InSc₂YN₄ [P4mm], (001) biaxial strain, ε = +2.25% by PET-OMAD-S+D3(BJ) (machine-learned potential) -> elastic strain energy 13.93 meV atom⁻¹, mean biaxial stress (tension positive) 7.743 GPa
CsMg4PAs2 [P4/mmm], +2% biaxial strain in the (100) plane by MACE-MPA-0 (machine-learned potential) -> elastic strain energy 3.242 meV atom⁻¹, mean biaxial stress (tension positive) 0.960 GPa
AlCuS₂ [P6₃/mmc], under uniaxial strain of +2.4% in the [112̄0] direction by GAM -> elastic strain energy 2.544 meV atom⁻¹, σ (uniaxial, tension positive) 1.879 GPa
ordered Ge₀.₂₅Si₀.₇₅ [R3m], (0001) biaxial strain, ε = -0.8% by LDA -> elastic strain energy 1.710 meV atom⁻¹, mean biaxial stress (tension positive) -1.697 GPa
t-HfO₂, under uniaxial strain of +1.5% in the [001] direction by MACE-MPA-0 (machine-learned potential) -> elastic strain energy 1.908 meV atom⁻¹, σ (uniaxial, tension positive) 3.511 GPa
SnPd₂Ca [R3̄m], under uniaxial strain of +1.5% in the [11̄00] direction by PET-OMat-S (machine-learned potential) -> elastic strain energy 1.666 meV atom⁻¹, σ (uniaxial, tension positive) 1.605 GPa
ordered Ta₀.₅Nb₀.₅W₀.₅Mo₀.₅ [I4/mmm], -1.5% biaxial strain parallel to (001), zero out-of-plane strain by MACE-MPA-0 (machine-learned potential) -> elastic strain energy 16.17 meV atom⁻¹, mean biaxial stress (tension positive) -10.59 GPa
Zn₅MgS₃Se₃ [P3m1], (0001) biaxial strain, ε = +2.4% by MACE-MPA-0 (machine-learned potential) -> elastic strain energy 9.222 meV atom⁻¹, mean biaxial stress (tension positive) 2.635 GPa
KSrRhH6 [F-43m], +1% biaxial strain in the (110) plane by r2SCAN+D3(BJ)-ATM -> elastic strain energy 0.570 meV atom⁻¹, mean biaxial stress (tension positive) 0.716 GPa
SO3 [P21/c], +1% biaxial strain in the (010) plane by r2SCAN+D3(BJ) -> elastic strain energy 0.225 meV atom⁻¹, mean biaxial stress (tension positive) 0.289 GPa
GaNaO₂ [R3̄m], (0001) biaxial strain, ε = +2% by PBEsol -> elastic strain energy 8.293 meV atom⁻¹, mean biaxial stress (tension positive) 6.489 GPa
SnPbSSe [P2/m], (010) biaxial strain, ε = -1.6% by HSE06 -> elastic strain energy 5.244 meV atom⁻¹, mean biaxial stress (tension positive) -2.028 GPa